beta-Ga2O3 (C2/m), substitutional Be on the Ga site (BeGa), q = +1 defects at 1x10^20 cm^-3 on fourfold (tetrahedral) Ga sites, ignoring scattering from mobile carriers | HSE06 (partly with r²SCAN force constants) + T-matrix and Boltzmann transport (remark: the same calculation in r2SCAN missed its lab check on dopants that give free carriers; the defect's scattering is probably a little low; the longest shear waves are probably too slow) | ⟨τph-def⁻¹⟩ at 1 THz (IFC perturbation only): 1.1 ns⁻¹
α-Ge, substitutional Te impurity (TeGe), q = +1, S = 1/2, n_def = 1 × 10²⁰ cm⁻³, no scattering by free electrons or holes | r²SCAN + T-matrix and Boltzmann transport (remark: this method missed its lab check on dopants that give free carriers; leaves out scattering by the defect's spin or reorientation; sensitive to a small gap between the defect's levels) | ⟨τph-def⁻¹⟩ at 0.5 THz (IFC perturbation only): 0.049 ns⁻¹ | ⟨τph-def⁻¹⟩ at 1 THz (IFC perturbation only): 0.95 ns⁻¹ | ⟨τph-def⁻¹⟩ at 1.5 THz (IFC perturbation only): 8.3 ns⁻¹ | ⟨τph-def⁻¹⟩ at 2 THz (IFC perturbation only): 50 ns⁻¹ | ⟨τph-def⁻¹⟩ at 3 THz (IFC perturbation only): 26 ns⁻¹ | ⟨τph-def⁻¹⟩ at 4 THz (IFC perturbation only): 9.8 ns⁻¹
alpha-Al2O3, substitutional Ta on the Al site (TaAl), charge state 0, 2 unpaired spins, defect concentration 1e20 cm⁻³ | PBEsol (partly with r²SCAN force constants) + T-matrix and Boltzmann transport (remark: the same calculation in r2SCAN missed its lab check; leaves out scattering by the defect's spin or reorientation; sensitive to a small gap between the defect's levels) | ⟨τph-def⁻¹⟩ at 2 THz (IFC perturbation only): 1.7 ns⁻¹ | ⟨τph-def⁻¹⟩ at 3 THz (IFC perturbation only): 9.9 ns⁻¹ | ⟨τph-def⁻¹⟩ at 4 THz (IFC perturbation only): 37 ns⁻¹ | ⟨τph-def⁻¹⟩ at 6 THz (IFC perturbation only): 130 ns⁻¹ | ⟨τph-def⁻¹⟩ at 8 THz (IFC perturbation only): 120 ns⁻¹ | ⟨τph-def⁻¹⟩ at 12 THz (IFC perturbation only): 130 ns⁻¹
zinc blende GaAs (F-43m), substitutional Sn on the As site (SnAs), 1 × 10^20 defects per cm^3, each with charge +1 and 2 unpaired electrons, no phonon scattering by free carriers | HSE06 (partly with r²SCAN force constants) + T-matrix and Boltzmann transport (remark: the same calculation in r2SCAN missed its lab check on dopants that give free carriers; the defect's scattering is probably a little low; leaves out scattering by the defect's spin or reorientation; rough, as its electronic state depends on the k-points) | ⟨τph-def⁻¹⟩ at 0.5 THz (IFC perturbation only): 0.044 ns⁻¹ | ⟨τph-def⁻¹⟩ at 1 THz (IFC perturbation only): 1.0 ns⁻¹ | ⟨τph-def⁻¹⟩ at 1.5 THz (IFC perturbation only): 11 ns⁻¹ | ⟨τph-def⁻¹⟩ at 2 THz (IFC perturbation only): 69 ns⁻¹ | ⟨τph-def⁻¹⟩ at 3 THz (IFC perturbation only): 55 ns⁻¹ | ⟨τph-def⁻¹⟩ at 4 THz (IFC perturbation only): 17 ns⁻¹
cubic BAs (F-43m), Ti interstitial (Ti_{i}), 1 × 10^20 defects per cm^3, each with charge +1 and 3 unpaired electrons, no phonon scattering by free carriers | r²SCAN + T-matrix and Boltzmann transport (remark: this method missed its lab check on dopants that give free carriers; leaves out scattering by the defect's spin or reorientation) | ⟨τph-def⁻¹⟩ at 1.5 THz (IFC perturbation only): 0.25 ns⁻¹ | ⟨τph-def⁻¹⟩ at 2 THz (IFC perturbation only): 0.86 ns⁻¹ | ⟨τph-def⁻¹⟩ at 3 THz (IFC perturbation only): 5.8 ns⁻¹ | ⟨τph-def⁻¹⟩ at 4 THz (IFC perturbation only): 44 ns⁻¹ | ⟨τph-def⁻¹⟩ at 6 THz (IFC perturbation only): 120 ns⁻¹ | ⟨τph-def⁻¹⟩ at 8 THz (IFC perturbation only): 100 ns⁻¹
MgO (Fm-3m), Pd on Mg's site, neutral, 2 unpaired electrons, 1e20 defects/cm³ | PBEsol (partly with r²SCAN force constants) + T-matrix and Boltzmann transport (remark: the same calculation in r2SCAN missed its lab check; leaves out scattering by the defect's spin or reorientation) | ⟨τph-def⁻¹⟩ at 2 THz (IFC perturbation only): 0.15 ns⁻¹ | ⟨τph-def⁻¹⟩ at 3 THz (IFC perturbation only): 0.75 ns⁻¹ | ⟨τph-def⁻¹⟩ at 4 THz (IFC perturbation only): 2.3 ns⁻¹ | ⟨τph-def⁻¹⟩ at 6 THz (IFC perturbation only): 11 ns⁻¹ | ⟨τph-def⁻¹⟩ at 8 THz (IFC perturbation only): 39 ns⁻¹ | ⟨τph-def⁻¹⟩ at 12 THz (IFC perturbation only): 96 ns⁻¹
zinc blende AlAs (F-43m), substitutional Ta on the Al site (TaAl), q = +2, n_def = 1 × 10²⁰ cm⁻³, no scattering by free carriers | r²SCAN + T-matrix and Boltzmann transport (remark: this method missed its lab check on dopants that give free carriers; the defect's scattering is probably a little low) | ⟨τph-def⁻¹⟩ at 0.5 THz (IFC perturbation only): 0.029 ns⁻¹ | ⟨τph-def⁻¹⟩ at 1 THz (IFC perturbation only): 0.51 ns⁻¹ | ⟨τph-def⁻¹⟩ at 1.5 THz (IFC perturbation only): 3.1 ns⁻¹ | ⟨τph-def⁻¹⟩ at 2 THz (IFC perturbation only): 13 ns⁻¹ | ⟨τph-def⁻¹⟩ at 3 THz (IFC perturbation only): 47 ns⁻¹ | ⟨τph-def⁻¹⟩ at 4 THz (IFC perturbation only): 59 ns⁻¹
wurtzite InN (P63mc), interstitial Fe, charge +2, 4 unpaired electrons, no free-carrier scattering, 1e20 defects/cm³ | HSE06 (partly with r²SCAN force constants) + T-matrix and Boltzmann transport (remark: the same calculation in r2SCAN missed its lab check on dopants that give free carriers; the defect's scattering is probably a little low; leaves out scattering by the defect's spin or reorientation) | ⟨τph-def⁻¹⟩ at 0.5 THz (IFC perturbation only): 0.011 ns⁻¹ | ⟨τph-def⁻¹⟩ at 1 THz (IFC perturbation only): 0.24 ns⁻¹ | ⟨τph-def⁻¹⟩ at 1.5 THz (IFC perturbation only): 1.7 ns⁻¹ | ⟨τph-def⁻¹⟩ at 2 THz (IFC perturbation only): 9.7 ns⁻¹ | ⟨τph-def⁻¹⟩ at 3 THz (IFC perturbation only): 84 ns⁻¹ | ⟨τph-def⁻¹⟩ at 4 THz (IFC perturbation only): 90 ns⁻¹
wurtzite BeO (P63mc), B interstitial (B_{i}), q = +3, n_def = 1 × 10²⁰ cm⁻³, no scattering by free carriers | HSE06 (partly with r²SCAN force constants) + T-matrix and Boltzmann transport (remark: the same calculation in r2SCAN missed its lab check on dopants that give free carriers; the defect's scattering is probably a little low) | ⟨τph-def⁻¹⟩ at 3 THz (IFC perturbation only): 0.73 ns⁻¹ | ⟨τph-def⁻¹⟩ at 4 THz (IFC perturbation only): 3.8 ns⁻¹ | ⟨τph-def⁻¹⟩ at 6 THz (IFC perturbation only): 73 ns⁻¹ | ⟨τph-def⁻¹⟩ at 8 THz (IFC perturbation only): 67 ns⁻¹ | ⟨τph-def⁻¹⟩ at 12 THz (IFC perturbation only): 180 ns⁻¹ | ⟨τph-def⁻¹⟩ at 16 THz (IFC perturbation only): 250 ns⁻¹
4H-SiC (P63mc), substitutional W on the C site (WC), 4H polytype, hexagonal C site, charge state +2, W relaxed off-center, resembling a vacancy-interstitial pair, free-carrier scattering neglected, defect concentration 1×10²⁰ cm⁻³ | PBEsol (partly with r²SCAN force constants) + T-matrix and Boltzmann transport (remark: the same calculation in r2SCAN missed its lab check on dopants that give free carriers; the defect's scattering is probably a little low; from a small supercell, whose images affect the defect strongly) | ⟨τph-def⁻¹⟩ at 2 THz (IFC perturbation only): 1.2 ns⁻¹ | ⟨τph-def⁻¹⟩ at 3 THz (IFC perturbation only): 10 ns⁻¹ | ⟨τph-def⁻¹⟩ at 4 THz (IFC perturbation only): 170 ns⁻¹ | ⟨τph-def⁻¹⟩ at 6 THz (IFC perturbation only): 110 ns⁻¹ | ⟨τph-def⁻¹⟩ at 8 THz (IFC perturbation only): 190 ns⁻¹ | ⟨τph-def⁻¹⟩ at 12 THz (IFC perturbation only): 200 ns⁻¹
rhombohedral ZnInGaO4 (R3m), substitutional As on the In site (AsIn), ordered approximant, net defect charge +2 e, 1×10²⁶ defects/m³, e-ph scattering omitted | HSE06 (partly with r²SCAN force constants) + T-matrix and Boltzmann transport (remark: the same calculation in r2SCAN missed its lab check on dopants that give free carriers; the defect's scattering is probably a little low; the real, disordered material conducts heat much less well) | ⟨τph-def⁻¹⟩ at 0.5 THz (IFC perturbation only): 0.026 ns⁻¹ | ⟨τph-def⁻¹⟩ at 1 THz (IFC perturbation only): 0.40 ns⁻¹ | ⟨τph-def⁻¹⟩ at 1.5 THz (IFC perturbation only): 2.0 ns⁻¹ | ⟨τph-def⁻¹⟩ at 2 THz (IFC perturbation only): 6.4 ns⁻¹
bixbyite In2O3 (Ia-3), Zn on In's site, C2-symmetric In site, charge +3, 2 unpaired electrons, no free-carrier scattering, 1e20 defects/cm³ | r²SCAN + T-matrix and Boltzmann transport (remark: this method missed its lab check on dopants that give free carriers; the defect's scattering is probably a little low; leaves out scattering by the defect's spin or reorientation; rough, as an atom is too loosely held to be harmonic; sensitive to a small gap between the defect's levels) | ⟨τph-def⁻¹⟩ at 0.5 THz (IFC perturbation only): 8.2 ns⁻¹ | ⟨τph-def⁻¹⟩ at 1 THz (IFC perturbation only): 210 ns⁻¹ | ⟨τph-def⁻¹⟩ at 1.5 THz (IFC perturbation only): 41 ns⁻¹ | ⟨τph-def⁻¹⟩ at 2 THz (IFC perturbation only): 33 ns⁻¹ | ⟨τph-def⁻¹⟩ at 3 THz (IFC perturbation only): 110 ns⁻¹ | ⟨τph-def⁻¹⟩ at 4 THz (IFC perturbation only): 110 ns⁻¹
c-BN, substitutional Cl on the N site (ClN), charge state 0, 1×10²⁰ defects per cm³ | HSE06 (partly with r²SCAN force constants) + T-matrix and Boltzmann transport (remark: the same calculation in r2SCAN missed its lab check; from a small supercell, whose images affect the defect strongly) | ⟨τph-def⁻¹⟩ at 3 THz (IFC perturbation only): 0.16 ns⁻¹ | ⟨τph-def⁻¹⟩ at 4 THz (IFC perturbation only): 0.52 ns⁻¹ | ⟨τph-def⁻¹⟩ at 6 THz (IFC perturbation only): 2.9 ns⁻¹ | ⟨τph-def⁻¹⟩ at 8 THz (IFC perturbation only): 11 ns⁻¹ | ⟨τph-def⁻¹⟩ at 12 THz (IFC perturbation only): 110 ns⁻¹ | ⟨τph-def⁻¹⟩ at 16 THz (IFC perturbation only): 170 ns⁻¹
rutile SnO2, substitutional Be on the Sn site (BeSn), defect charge -2, Be in a relaxed off-site position, scattering by free carriers excluded, 1e20 defects per cm³ | HSE06 (partly with r²SCAN force constants) + T-matrix and Boltzmann transport (remark: the same calculation in r2SCAN missed its lab check on dopants that give free carriers; the defect's scattering is probably a little low) | ⟨τph-def⁻¹⟩ at 1.5 THz (IFC perturbation only): 7.7 ns⁻¹ | ⟨τph-def⁻¹⟩ at 2 THz (IFC perturbation only): 120 ns⁻¹ | ⟨τph-def⁻¹⟩ at 3 THz (IFC perturbation only): 120 ns⁻¹ | ⟨τph-def⁻¹⟩ at 4 THz (IFC perturbation only): 93 ns⁻¹ | ⟨τph-def⁻¹⟩ at 6 THz (IFC perturbation only): 130 ns⁻¹ | ⟨τph-def⁻¹⟩ at 8 THz (IFC perturbation only): 100 ns⁻¹